{"formula": "cubic Ti2TaCd", "sg": "Fm-3m, No. 225", "xc": "MACE-MPA-0 (machine-learned potential)", "bulk modulus [GPa]": 118}
{"formula": "CuPSe", "sg": "Pnma", "xc": "PET-MAD-S 1.6 (machine-learned potential)", "bulk modulus [GPa]": 72}
{"formula": "cubic NdNi4Ag", "sg": "F-43m, No. 216", "xc": "PBEsol", "bulk modulus [GPa]": 149}
{"formula": "tetragonal Ga2GeSe", "sg": "I-42d, No. 122", "xc": "PET-MAD-S 1.6 (machine-learned potential)", "bulk modulus [GPa]": 61}
{"formula": "NiPd5In2Sn4", "sg": "Immm", "xc": "PBEsol", "bulk modulus [GPa]": 120}
{"formula": "tetragonal ordered AlP0.25As0.75", "sg": "P-4m2, No. 115", "xc": "r2SCAN", "bulk modulus [GPa]": 80}
{"formula": "hexagonal ordered LaNiAs0.5P0.5", "sg": "P-6m2, No. 187", "xc": "PBEsol", "bulk modulus [GPa]": 113}
{"formula": "tetragonal NbRuPtAl", "sg": "I-4m2, No. 119", "xc": "HSE06", "bulk modulus [GPa]": 243}